DFT results

With r2SCAN+rVV10, we obtain for one cesium atom on free-standing graphene with a double vacancy whose 4 edge atoms are replaced by oxygen (in its adsorbed configuration) (remark: the spin state depends on the k-mesh) a Hirshfeld spin moment of Cs of 0.00 Bohr magnetons and a M_tot of 0 Bohr magnetons.